hexagonal Al2SeS (P-6m2, hexagonal), P_S, 1 out of 8 by HSE06 (remark: doubtful) → total magnetic moment per cell 0.999 μB
cubic Mg4HfN4 (P-43m, cubic), N_i^0, 36-atom supercell by PBEsol → total magnetic moment per cell 1 μB, maximum atom-resolved spin moment 0.300 μB